NbWTe4 (space group P-6m2, No. 187)
functional: rev-vdW-DF2
density of states within about 0.2 eV of the Fermi level: 0.573 states/eV per atom

ordered FeSe$_{0.5}$S$_{0.5}$ (space group Pmc2$_{1}$, orthorhombic)
functional: PBEsol
remark: doubtful
density of states within about 0.2 eV of the Fermi level: 0.546 states/eV per atom

MnTe (space group P6$_{3}$/mmc, hexagonal), (0001) plane strained biaxially by +1.2%
functional: LDA
remark: doubtful
density of states within about 0.2 eV of the Fermi level: 0.245 states/eV per atom

V (space group Im-3m, cubic)
functional: PBE
density of states within about 0.2 eV of the Fermi level: 1.710 states/eV per atom
mean Fermi velocity: 4.082 10⁵ m/s